Calculated properties

r2SCAN with HSE06 band edges gives Re at the Mg position in cubic magnesium monoxide in Fm-3m (remark: such peaks were too low in GaN) an emission peak energy for radiative hole capture in charge state +1 of 2.40 eV.
r2SCAN with HSE06 band edges predicts that Cl at the As position in cubic boron monoarsenide (remark: a lower state may be missing; such peaks were too low in GaN) has an emission peak energy for radiative electron capture in charge state +1 of 0.79 eV.
r2SCAN+rVV10 with HSE06 band edges predicts that Ta at the Cd position in wurtzite cadmium monosulfide in P63mc (remark: an unsure finite-size correction; such peaks were too low in GaN) has an emission peak energy for radiative electron capture in charge state +3 of 0.93 eV.
r2SCAN with HSE06 band edges + a polaron self-interaction correction gives La on Al's site in α-AlF3 in R-3c (remark: such peaks were too low in GaN) an emission peak energy for radiative electron capture in charge state +1 of 5.65 eV.
r2SCAN with HSE06 band edges gives Ag on C's site in 4H-SiC in P63mc (on the 2b site with 4 Si neighbours at a mean 1.88 Å) (remark: a lower state may be missing; such peaks were too low in GaN) an emission peak energy for radiative hole capture in charge state +1 of 1.51 eV.
r2SCAN+rVV10 with HSE06 band edges predicts that C at the As position in monoclinic diarsenic triselenide (on the 4e site with 3 Se neighbours at a mean 2.42 Å) (remark: such peaks were too low in GaN; this method missed its lab check on levels) has an emission peak energy for radiative hole capture in charge state -1 of 1.24 eV.
r2SCAN+rVV10 with HSE06 band edges predicts that In at the Mo position in 2H-moly disulfide in P63/mmc (remark: a lower state may be missing; such peaks were too low in GaN; this method missed its lab check on levels) has an emission peak energy for radiative electron capture in charge state 0 of 0.92 eV.
r2SCAN with HSE06 band edges gives Mo at the Si position in zircon-type hafnium(IV) silicate (remark: such peaks were too low in GaN) an emission peak energy for radiative hole capture in charge state 0 of 2.72 eV.
r2SCAN with HSE06 band edges + a polaron self-interaction correction predicts that Na at an interstitial site in alpha-quartz silicon(IV) oxide in P3221 (remark: a lower state may be missing; such peaks were too low in GaN) has an emission peak energy for radiative hole capture in charge state 0 of 3.46 eV.
r2SCAN with HSE06 band edges gives Ta at the Hf position in polar orthorhombic hafnium(IV) oxide in Pca21 (remark: such peaks were too low in GaN; this method missed its lab check on levels) an emission peak energy for radiative hole capture in charge state 0 of 3.71 eV.
r2SCAN with HSE06 band edges + a polaron self-interaction correction gives S on N's site in ScAl7N8 in Cm (an ordered alloy, on the 2a site with 4 Al neighbours at a mean 1.94 Å) (remark: such peaks were too low in GaN; this method missed its lab check on levels) an emission peak energy for radiative hole capture in charge state 0 of 4.18 eV.
r2SCAN with HSE06 band edges predicts that Mo at an interstitial site in trigonal yttrium oxide fluoride (remark: a lower state may be missing; such peaks were too low in GaN) has an emission peak energy for radiative hole capture in charge state +1 of 2.78 eV.
r2SCAN+rVV10 with HSE06 band edges predicts that La at the B position in h-boron nitride in P63/mmc (remark: the carriers may be the host's own; such peaks were too low in GaN) has an emission peak energy for radiative electron capture in charge state +1 of 3.89 eV.
r2SCAN with HSE06 band edges gives Ta at an interstitial site in zinc-blende aluminium arsenide (remark: a lower state may be missing; such peaks were too low in GaN) an emission peak energy for radiative hole capture in charge state +1 of 0.90 eV.
r2SCAN with HSE06 band edges gives Co at the Zr position in orthorhombic ordered Hf0.5Zr0.5O2 in Cmmm (remark: such peaks were too low in GaN; this method missed its lab check on levels) an emission peak energy for radiative electron capture in charge state -1 of 2.25 eV.
r2SCAN with HSE06 band edges predicts that Ru at the Ta position in orthorhombic tritantalum pentanitride in Cmcm (on the 8f site with 6 N neighbours at a mean 2.09 Å) (remark: a charge may not be stable; such peaks were too low in GaN) has an emission peak energy for radiative hole capture in charge state -1 of 0.97 eV.
r2SCAN with HSE06 band edges + a polaron self-interaction correction predicts that Si at the Ti position in cubic perovskite strontium titanium trioxide (remark: a charge may not be stable; such peaks were too low in GaN) has an emission peak energy for radiative electron capture in charge state +1 of 1.60 eV.
r2SCAN with HSE06 band edges gives Cr at the Si position in α-trisilicon tetranitride (on the 6c site with 4 N neighbours at a mean 1.74 Å) (remark: such peaks were too low in GaN; this method missed its lab check on levels) an emission peak energy for radiative hole capture in charge state -1 of 2.57 eV.
r2SCAN+rVV10 with HSE06 band edges gives Zr on Zn's site in ZnTe in F-43m (remark: such peaks were too low in GaN) an emission peak energy for radiative hole capture in charge state 0 of 1.03 eV.
r2SCAN+rVV10 with HSE06 band edges gives interstitial Ti in In4AsP3 in P-43m (an ordered alloy) (remark: a lower state may be missing; a charge may not be stable; such peaks were too low in GaN) an emission peak energy for radiative electron capture in charge state +3 of 0.52 eV.
r2SCAN with HSE06 band edges + a polaron self-interaction correction gives P on Ti's site in rutile TiO2 in P42/mnm (remark: such peaks were too low in GaN; this method missed its lab check on levels) an emission peak energy for radiative hole capture in charge state 0 of 2.40 eV.
r2SCAN+rVV10 with HSE06 band edges gives Ti on In's site in zinc-blende InP in F-43m (remark: such peaks were too low in GaN; this method missed its lab check on levels) an emission peak energy for radiative hole capture in charge state 0 of 0.75 eV.
r2SCAN with HSE06 band edges predicts that Be at the Pb position in orthorhombic lead(II) zirconate in Pbam (on the 4g site with 4 O neighbours at a mean 2.50 Å) (remark: a lower state may be missing; may be too deep; such peaks were too low in GaN) has an emission peak energy for radiative hole capture in charge state -2 of 2.56 eV.
r2SCAN with HSE06 band edges gives Rh at the Ta position in B-ditantalum pentoxide in C2/c (remark: such peaks were too low in GaN) an emission peak energy for radiative electron capture in charge state -1 of 1.88 eV.